Simulation summary

compound; space group; case; theory; result
CsCl-type PdAl; -; -; r2SCAN meta-GGA; bulk modulus K 172 GPa
trigonal Cu2InGaO4; P-3m1, No. 164; -; r2SCAN meta-GGA; "ρ_calc 6.36 g/cm³; energy above the convex hull of competing phases 66 meV per atom; cohesive energy (E_coh) 4.41 eV atom⁻¹"
tetragonal B2AsP; I-42d, No. 122; H interstitial (H_i); the study of a defect (r²SCAN, against HSE06's band edges); E_f(defect) at E_F = (E_V + E_C)/2 for the most favorable chemical potentials 3.24 eV
hexagonal GaAl2N3; P6_1, No. 169; -; r2SCAN meta-GGA; "ρ_calc 4.28 g/cm³; energy above the convex hull of competing phases 3 meV per atom; cohesive energy (E_coh) 5.37 eV atom⁻¹"
rhombohedral GaSBr; R3m, No. 160; -; HSE06+D3; average volume per atom 24 Å³/atom
monoclinic Ho2Te3; C2/m, No. 12; -; r²SCAN+D4; bulk modulus K 26 GPa
monoclinic AsSeCl; P2_1/c, No. 14; -; evGW0; computed band-gap energy 3.1 eV
orthorhombic Bi3SnO7; C222_1, No. 20; -; r²SCAN+rVV10; magnetic moment 0.0 μ_B/atom